DFT results

HSE06 with spin–orbit coupling predicts that B for Ge in the film (site 5, with 3 Ti, 2 Ge and 1 Si as neighbours) at a contact of amorphous Ti0.33(Si,Ge)0.67 on Si0.5Ge0.5, sample 4 has a segregation energy with respect to a bulk site of 0.01 eV and a change in electron Schottky barrier height of 0.028 eV.